1. Ti4Co7Ge6 [Im-3m], Mn substituting for Ti, 1 in 8: PET-OMat-S (machine-learned potential) substitution energy 1.4 eV
2. Nb5Se4 [I4/m], Gd_{Nb} center (12-fold site), site fraction 1/15: HSE06 hybrid DFT substitution energy 1.2 eV
3. InCuNiHf [F-43m], Ti_{Hf} center, site fraction 1/8: SCAN (remark: doubtful: it includes the strain energy of another functional's geometry) substitution energy 0.3 eV
4. SnGeSi6 [Pmm2], C substituting for Ge, 1 in 4: r2SCAN+rVV10 substitution energy 1.6 eV
5. stannite-type ZnCu2SiTe4, C_{Si} center, site fraction 1/5: PET-MAD-S 1.6 (machine-learned potential) substitution energy 3.5 eV
6. CuPt3Ca2As4 [C222], Pb_{As} center (site 2 of 3), site fraction 1/12: optPBE-vdW (remark: doubtful: it includes the strain energy of another functional's geometry) substitution energy 0.9 eV
7. Ca2Rh4InSb3 [C222], Bi substituting for Sb (4-fold site), 1 in 9: N12 (remark: doubtful: it includes the strain energy of another functional's geometry) substitution energy 0.8 eV
8. In4NPAs2 [Pmm2], Sn_{In} center (next to 1 N), site fraction 1/16: BEEF-vdW (remark: doubtful: it includes the strain energy of another functional's geometry) substitution energy 0.3 eV
9. Pt2YGe [Pnma], In_{Ge} center, site fraction 1/8: r2SCAN meta-GGA substitution energy 0.6 eV
10. ScYLi2Se4 [P2/m], Pb_{Sc} center, site fraction 1/4: r2SCAN meta-GGA substitution energy 4.5 eV
11. Ba2BiSbO6 [C2/m], Zn substituting for Bi, 1 in 4: DFT-LDA (remark: doubtful: it includes the strain energy of another functional's geometry) substitution energy 0.5 eV
12. Ga4Co2RuY [R-3m], Sn_{Ga} center (13-fold site), site fraction 1/16: BEEF-vdW (remark: doubtful: it includes the strain energy of another functional's geometry) substitution energy 0.8 eV
13. MgCa2S3 [P-3m1], Li_{Mg} center, site fraction 1/4: r2SCAN meta-GGA substitution energy 2.3 eV
14. Hf2ZrTaS8 [Cm], As substituting for S (site 6 of 8), 1 in 16: r2SCAN+rVV10 substitution energy 1.9 eV
15. SrV3O7 [Pmmn], Cl substituting for O (2-fold site), 1 in 28: DFT (PBEsol) substitution energy 2.4 eV
16. Pt2NiAl3 [R3m], In substituting for Al (site 1 of 3), 1 in 12: r2SCAN meta-GGA substitution energy 1.1 eV
17. CuK4RbO2Se [P4/mmm], Ba_{Rb} center, site fraction 1/4: DFT (PBEsol) substitution energy -0.7 eV
18. δ-Sb2Te, Cd_{Sb} center (site 3 of 3), site fraction 1/24: DFT-LDA substitution energy 0.6 eV
19. Al4ZnMgO8 [R3m], S_{O} center (next to 2 Al, 1 Mg and 1 Zn), site fraction 1/16: DFT (PBEsol) substitution energy 5.1 eV
20. Al9Ni2Ba [P6/mmm], Cu_{Ni} center, site fraction 1/4: HSE06 hybrid DFT substitution energy 1.9 eV
21. D022 Al3Nb, Ni_{Al} center (site 1 of 2), site fraction 1/27: PET-OMat-S (machine-learned potential) substitution energy 0.8 eV
22. VNbC [P3m1], S_{C} center (next to 6 V), site fraction 1/12: HSE06 hybrid DFT substitution energy 0.2 eV
23. plattnerite (PbO2), Pt_{Pb} center, site fraction 1/8: MACE-MPA-0 (machine-learned potential) substitution energy 1.2 eV
24. BaTaSe3 [P63/mmc], Sc substituting for Ba, 1 in 6: DFT (PBEsol) substitution energy 2.0 eV
25. AuMg2Ba [R3m], Cd_{Au} center, site fraction 1/8: TM (remark: doubtful: it includes the strain energy of another functional's geometry) substitution energy 1.0 eV
26. Na3InCl6 [R3], Hg substituting for Na (site 3 of 3), 1 in 9: MACE-MPA-0 (machine-learned potential) substitution energy 3.5 eV
27. FePt3 [P4/mmm], Ir substituting for Pt (site 2 of 2), 1 in 24: DFT (PBEsol) substitution energy 0.4 eV
28. ZnCdSSe [P-4m2], Te_{S} center, site fraction 1/8: PET-OMAD-S (machine-learned potential) substitution energy 0.9 eV
29. orthorhombic GeSe, Cd_{Ge} center, site fraction 1/16: PET-OMAD-S (machine-learned potential) (remark: doubtful: it includes the strain energy of another functional's geometry) substitution energy 0.0 eV
30. PdRh3Y4 [P4/mmm], Pt_{Rh} center (site 3 of 3), site fraction 1/12: HSE06 hybrid DFT substitution energy -0.5 eV
31. L12 Pt3Sn [Pm-3m], Re substituting for Sn, 1 in 8: HSE06 hybrid DFT (remark: doubtful: it includes the strain energy of another functional's geometry) substitution energy 2.9 eV
32. D022 VPd3 [I4/mmm], Nb substituting for V, 1 in 8: DFT (PBEsol) (remark: doubtful) substitution energy -0.8 eV